orthorhombic Pb2MnPaS5 [No. 36]
functional: r²SCAN
magnetisation: 0.052 T

cubic WSi [No. 198]
functional: r²SCAN
mean Bader basin volume (W): 15.3 Å³
mean Bader basin volume (Si): 13.4 Å³

trigonal ordered Sr0.5Ca0.5AgSb [No. 164]
functional: HSE06
calculated least direct gap: 0.94 eV
calculated band gap with spin-orbit coupling: 0.08 eV
calculated least direct gap with spin-orbit coupling: 0.73 eV

monoclinic NaCr2MoF8 [No. 12]
functional: r2SCAN+U
mean spins with what they induce (Cr): 4 μB
mean spins with what they induce (Mo): 3 μB

LaMgCuGa [F-43m]
functional: r²SCAN
electrons per atom (filled shells, La 5d): 2.8
band centre from the Fermi level (filled shells, La 5d): -2.26 eV
electrons per atom (filled shells, La 4f): 0.2
band centre from the Fermi level (filled shells, La 4f): -1.48 eV
electrons per atom (filled shells, Cu 3d): 9.7
band centre from the Fermi level (filled shells, Cu 3d): -2.85 eV

VRuPd [Cmc21]
functional: r²SCAN
quadrupole coupling size (Ru): 13.2 MHz
highest NQR line (Ru): 3.95 MHz
field gradient Vzz (Pd): 8.28 ×10²¹ V/m²
field gradient's asymmetry (Pd): 0.06
quadrupole coupling size (Pd): 132 MHz
highest NQR line (Pd): 39.6 MHz

monoclinic Ni8Ge2As [No. 12]
functional: r²SCAN
interband ε2 (0.5 eV): 80
interband ε2 (0.75 eV): 45
interband ε2 (1 eV): 37
interband ε2 (1.25 eV): 29
interband ε2 (1.5 eV): 23
interband ε2 (2 eV): 16

orthorhombic HfCuAl2 [No. 63]
functional: r²SCAN
mean Bader basin volume (Hf): 15.9 Å³
mean Bader basin volume (Cu): 22.2 Å³
mean Bader basin volume (Al): 12.7 Å³